[DFT (PBE)] hcp La (P63/mmc), (0001) surface, 18.2 Å film: E_surf = 0.7 J/m2
[DFT (PBEsol)] (010)-oriented Bi1 Sb1 Se1 Te2 surface (Cm), 8.5 Å film: E_surf = 0.4 J/m2
[WC] (11-20)-oriented Al1 O3 Y1 surface (R-3c), 10.5 Å film (remark: doubtful: it includes the strain energy of another functional's geometry): E_surf = 1.6 J/m2
[DFT (PBE)] (11-20)-oriented Ge4 Ni1 Ru1 surface (R-3m), 8.1 Å film (remark: doubtful: it includes the strain energy of another functional's geometry): E_surf = 0.9 J/m2
[DFT (PBEsol)] (110)-oriented tetragonal LaVO4 surface (I4_1/amd), 7.9 Å film: E_surf = 0.7 J/m2
[DFT-LDA] (100)-oriented Ge2 Re1 surface (C2/m), 8.0 Å film (remark: doubtful: it includes the strain energy of another functional's geometry): E_surf = 1.9 J/m2
[PET-OMAD-S+D3(BJ) (machine-learned potential)] (10-10)-oriented WZ InAs surface, 11.2 Å film: E_surf = 0.7 J/m2; vs observed: InAs (F-43m): surface energy 0.43 J/m² (single crystal, (110) face, indentation)
[DFT (PBEsol)] (110)-oriented Cd1 Li3 surface (Fm-3m), 9.3 Å film: E_surf = 0.7 J/m2
[DFT (PBE)] NbW2Si6 (C2/m), (100) surface, 11.9 Å film: E_surf = 2.4 J/m2
[DFT-LDA] C40 NbSi2 (P6422), (0001) surface, 11.0 Å film (remark: doubtful: it includes the strain energy of another functional's geometry): E_surf = 2.6 J/m2
[PBE+D3(BJ)] (110)-oriented 3C-GaP surface, 3.8 Å film: E_surf = 0.8 J/m2; vs observed: surface energy 1.5 J/m² (single crystal, (110) face, indentation bend fracture)
[DFT (PBEsol)] (101)-oriented Pb2 Pd1 surface (I4/mcm), 8.9 Å film: E_surf = 0.6 J/m2